Computed values

am-SiO2 with a surface OH concentration of 4.1 per nm², C atom (in C3H7ClSi; bonded to 2 H and 2 C) of the adsorbed product of the step O-H* + O-Si(nPr)Cl2* → (O)2Si(nPr)Cl* + HCl (earlier: Si(nPr)Cl3 binds at O-H and loses Cl as HCl), coverage 0.69 per nm²
functional: r2SCAN ΔSCF on r2SCAN+rVV10 geometries
remark: its lab check passed, but had no case like this; one small patch, and a learned potential made the glass; the surface is metastable, as it has a lower form; the product may have lower forms
E_B(C 1s) (adsorbate-free surface E_vac = 0, calibrated to one experimental line): 290.48 eV

amorphous InGaZnO4 (cooled at 3 K/ps), Zn atom (bonded to 4 O at 1.95 to 2.06 Å), defect-free, quenched sample 5
functional: r2SCAN with semicore states
remark: such values missed their lab check; a learned potential made the glass; the sign means little, as η is near 1
⁶⁷Zn quadrupole coupling C_Q (eQV_zz/h): 14.6 MHz

reaction 4/3 RuOF4(g) + 4/3 SiH4(g) → Ru(s) + 1/3 RuO4(g) + 4/3 SiF4(g) + 8/3 H2(g)
functional: ωB97M-V with measured sublimation enthalpies
remark: this method missed its lab check
enthalpy change of the reaction at 298 K: -12.70 eV

thermal atomic layer deposition of Al3Ta on Al-terminated Al3Ta(110) using Ta(CH3)3Cl2 followed by Al(CH3CH(CH2)CH3)3, doses: 10 Pa for 2 s then 100 Pa for 10 s, with 5 s purges
functional: a mean-field microkinetic model on r2SCAN+rVV10//rev-vdW-DF2 (worse than guessing on published processes)
remark: this model missed its lab check; growth from the precursor alone may be false; the model has no sink for the precursor's carbon, so any that stays limits growth; saturation is unsure, as dense layers rebuild the surface; the cycles deposit an excess of the co-reactant's metal, off the film's composition; the co-reactant alone keeps depositing its own metal
net Al loading per cycle at T = 300 °C: 270000 atoms/nm²
net Ta loading per cycle at T = 300 °C: 3.6 atoms/nm²

amorphous Al2O3 film surface with an areal OH density of 7.2/nm², HfCl4 adsorbed on a full inhibitor layer of aniline (bound by aniline + OH* → C6H6N* + H2O; 4.5 per nm²), less one molecule per cell,, 1.11 nm² cell
functional: transition-state theory on HSE06-D3(BJ)//r2SCAN+rVV10
remark: not checked against measurements; one patch of a glass that a learned potential made; the slab has a lower form; with estimated vibrations
Arrhenius desorption activation energy of the intact molecule at 250 °C: 1.64 eV
decadic logarithm of the molecular desorption rate constant in s⁻¹ at 150 °C: -2.5
decadic logarithm of the molecular desorption rate constant in s⁻¹ at 250 °C: 1.3
decadic logarithm of the molecular desorption rate constant in s⁻¹ at 350 °C: 3.8

single F-for-O substitution in amorphous-phase In2O3, at an O site originally bonded to In at 2.13 Å, In at 2.14 Å, In at 2.31 Å, In at 2.34 Å
functional: HSE
remark: a learned potential made the glass; not checked against measurements; one site in one model; the ion has left its site, so it's more like an interstitial near a neutral vacancy
(1+/1−) defect level below the bottom of the conduction band: -0.54 eV

cubic diamond (C), substitutional S, charge +2, no free-carrier scattering, 1e20 defects/cm³
functional: PBEsol (partly with r2SCAN force constants) + T-matrix and Boltzmann transport
remark: the same calculation in r2SCAN missed its lab check on dopants that give free carriers; from a small supercell, whose images affect the defect strongly
mean phonon-defect scattering rate τ⁻¹ at 4 THz from the mass perturbation V_M alone: 0.14 ns⁻¹
mean phonon-defect scattering rate τ⁻¹ at 6 THz from the mass perturbation V_M alone: 0.85 ns⁻¹
mean phonon-defect scattering rate τ⁻¹ at 8 THz from the mass perturbation V_M alone: 3.6 ns⁻¹
mean phonon-defect scattering rate τ⁻¹ at 12 THz from the mass perturbation V_M alone: 54 ns⁻¹
mean phonon-defect scattering rate τ⁻¹ at 16 THz from the mass perturbation V_M alone: 120 ns⁻¹
mean phonon-defect scattering rate τ⁻¹ at 24 THz from the mass perturbation V_M alone: 63 ns⁻¹

gaseous MoMeCl3, name: trichloro(methyl)molybdenum
functional: B2GP-PLYP-D3(BJ)//ωB97X-D3(BJ)
remark: the singlet is spin-contaminated, so the true gap is probably about twice this
singlet energy relative to the triplet (without ZPE): 0.38 eV

mono-H-terminated Si(100)-(2×1) (one H bonded to each dimer atom), etch step (*Si)2(*SiH)SiH + H2O(g) → (*Si)2(*SiH)Si(OH) + H2(g) (H2O replacing H), 1.18 nm² cell
functional: transition-state theory on RPBE//r2SCAN+rVV10
remark: r2SCAN+rVV10 missed its lab check on barriers
log10 of the rate of passing over the activation barrier in s⁻¹ per available site, gas reactant at 1 Torr, 25 °C: -25.0
log10 of the rate of passing over the activation barrier in s⁻¹ per available site, gas reactant at 1 Torr, 250 °C: -13.1
log10 of the rate of passing over the activation barrier in s⁻¹ per available site, gas reactant at 1 Torr, 600 °C: -6.6

slab model of the orthorhombic Pca21 HfO2 (100) surface (free-standing, 8 cation layers), polar axis c, bare
functional: PBEsol on r2SCAN+rVV10 geometries
remark: not checked against measurements
surface formation energy (mean of both faces): 1.64 J m-2
energy above the bulk monoclinic (P21/c) polymorph: 382.8 meV per cation
E_rel of the parent crystal (reference: bulk monoclinic P21/c): 60.0 meV per cation
abs. face-to-face vacuum-level offset: 0.00 eV

reaction of adsorbed Si3H8 with adsorbed Cl to give adsorbed SiH3SiH2SiH2 and adsorbed HCl on Ni-terminated δ-Ni2Si(100), indexed with b < a < c
functional: rev-vdW-DF2
remark: not checked against measurements; an adsorbate has partly split
reaction energy at infinite separation of the adsorbed species: 0.39 eV

zinc-blende InAs (F-43m), substitutional Ba on the In site
functional: HSE
d_min(Ba–As), q = +1: 3.02 Å
Ba dopant offset from the lattice site at q = +1: 1.35 Å
d_min(Ba–As), q = 0: 2.97 Å
Ba dopant offset from the lattice site at q = 0: 1.17 Å

ZrO2 in the tetragonal P42/nmc structure with In replacing 6.25% of the cations, charge-balanced by vacancies on 1.56% of the O sites, clamped to the polar phase's (111) plane at +2% biaxial strain, in its own lowest orientation, one quasi-random Zr30In2O63 cell
functional: r²SCAN
remark: the same calculation in r2SCAN+rVV10 missed its lab check; the tetragonal cell is distorted, and is tetragonal only on average
mean static k value at fixed strain: 35.2
static ε_zz at fixed strain, z along the film normal and the fourfold axis at about 55° to z: 27.3
minimum principal static dielectric constant (clamped, constant strain): 19.5
intermediate principal static dielectric constant at constant strain: 32.6
largest principal low-frequency dielectric constant, clamped (fixed strain): 53.6